DFT results

With DD-PBE0 on HSE06 geometries, we obtain for C on Si's site next to F on C's site in 4H-SiC (P63mc) (4H polytype, charge 0, spin 1/2, on the hexagonal site of Si and the quasi-cubic site of C, about Cs symmetry, nucleus: Si with 4 C at 1.87 to 2.00 Å, 3.22 Å from the atom with the most spin) a Voronoi spin population of the atom of 0.040 electrons.
Calculations on a lanthanum–fluorine defect pair (La_Hf–F_O) in monoclinic HfO2 (charge -1, spin 1/2, on the O site with 3 Hf at a mean 2.08 Å, about C1 symmetry, nucleus: F with 2 Hf at 2.12 to 2.20 Å, 1 La at 2.34 Å and 1 O at 2.42 Å, part of the defect, 2.12 Å from the atom with the most spin) with hybrid DFT (HSE06) (remark: this charge is never the stable one) yield a Voronoi spin population of the atom of 0.011 electrons and a p-orbital spin population in the atom's PAW sphere of 0.001 electrons.